Simulation summary

We ran r²SCAN on the (11-20) surface of NbS (P-6m2) (4.9 Å film) and found that its WF is 3.93 eV.
When a neutral S vacancy defect (site 4 of 4) in ordered HfSTe0.5Se0.5 (P3m1) (36-atom supercell, referenced to the pure elements) is calculated with SevenNet-l3i5 (machine-learned potential) (remark: doubtful: it includes the strain energy of another functional's geometry), the defect formation energy is 3.33 eV.
We ran LDA on the (11-20) face of tantalum tungsten nitride (TaWN2) (P3m1) (d_slab = 6.1 Å) and found that its electron affinity is 3.98 eV.
We ran PET-OMat-S (machine-learned potential) on SnPbSi4Ge6 (C2) and found that its polycrystalline shear modulus in the Voigt-Reuss-Hill approximation is 35.58 GPa, its isotropic Young's modulus in the Voigt–Reuss–Hill (VRH) scheme is 88.36 GPa, its highest Gamma-point phonon wavenumber of the calculated cell is 427.3 cm^-1 and its energy relative to the composition-weighted average of SnSi2Ge3 and PbSi2Ge3 in their Imm2 forms is 1.583 meV/atom.